First-principles data

With r2SCAN molecular dynamics, we obtain for the recoil ejection of F from the surface of TiN(111), with a full layer of F in the places of the next N (T = 0 K, cell area A = 0.93 nm², E_recoil = 7.286 eV, outward and ⊥ surface, F bound to 3 substrate Ti atoms, height −0.02 Å relative to the topmost atom, single trajectory) a kinetic energy of the fluorine atom's motion normal to the surface at 6.41 fs into the trajectory of 6.28 eV, a kinetic energy of the fluorine atom's motion normal to the surface at 13.59 fs into the trajectory of 4.64 eV, a kinetic energy of the fluorine atom's motion normal to the surface at 20.55 fs into the trajectory of 3.46 eV, a kinetic energy of the fluorine atom's motion normal to the surface at 30.39 fs into the trajectory of 2.39 eV, a kinetic energy of the fluorine atom's motion normal to the surface at 42.17 fs into the trajectory of 1.74 eV and a kinetic energy of the fluorine atom's motion normal to the surface at 53.34 fs into the trajectory of 1.43 eV.